Formula  Symmetry  System  Theory  Remark  Result
(100)-oriented MnSiSr surface  No. 129  7.9 Å thick film  HSE06  -  calculated energy band gap 0.00 eV
(110)-oriented BaBiCu surface  No. 109  10.0 Å thick film  PBEsol  -  calculated Eg^dir 0.342 eV
CoRuTaZn  No. 216  neutral Ta_Co center, supercell size: 32 atoms  r²SCAN  -  average outward relaxation of the first-neighbor shell around the defect 0.078 Å; maximum change in position of a host atom 0.081 Å
Ag2Cl6MnPb  No. 148  -  PET-OMat-S (machine-learned potential)  without LO-TO splitting  maximum zone-center phonon frequency (no LO-TO splitting) 230 cm-1
Co4Ga3Sn  No. 166  Si_Sn center, substitution level 1/4  PBEsol+DMFT  -  maximum long-time d-shell magnetic moment in the paramagnetic phase 0.371 μB; largest unscreened (instantaneous) d-shell local moment 1.381 μB
BaMg6Ag3Au  P-6m2  -  LDA  doubtful: it includes the strain energy of another functional's geometry  enthalpy of mixing ΔH_mix from the P-6m2 end members BaMg6Ag4 and BaMg6Au4 -11.39 meV per atom
palmierite-type Ba3Nb2O8  -  -  sX-LDA  -  calculated energy band gap 5.72 eV
Sc3Si5  P1  neutral H interstitial, 32-atom cell  PBEsol  -  density of states N(E) averaged over approximately EF ± 0.4 eV 0.281 states/eV per atom